gaseous SiPhF3, name: trifluoro(phenyl)silane by G0W0@ωB97X-D3(BJ)//ωB97X-D3(BJ) (remark: not checked against measurements) -> binding energy of occupied level 16, counted from the highest, with levels of like energy grouped 20.3 eV, binding energy of occupied level 17, counted from the highest, with levels of like energy grouped 24.1 eV, binding energy of occupied level 18, counted from the highest, with levels of like energy grouped 26.9 eV, binding energy of occupied level 19, counted from the highest, with levels of like energy grouped 37.5 eV, binding energy of occupied level 20, counted from the highest, with levels of like energy grouped 38.3 eV
gaseous BCl3(thf), name: trichloro(tetrahydrofuran)boron by G0W0@ωB97X-D3(BJ)//ωB97X-D3(BJ) (remark: not checked against measurements) -> binding energy of occupied level 16, counted from the highest, with levels of like energy grouped 21.1 eV, binding energy of occupied level 17, counted from the highest, with levels of like energy grouped 21.4 eV, binding energy of occupied level 18, counted from the highest, with levels of like energy grouped 24.3 eV, binding energy of occupied level 19, counted from the highest, with levels of like energy grouped 24.4 eV, binding energy of occupied level 20, counted from the highest, with levels of like energy grouped 25.0 eV, binding energy of occupied level 21, counted from the highest, with levels of like energy grouped 25.6 eV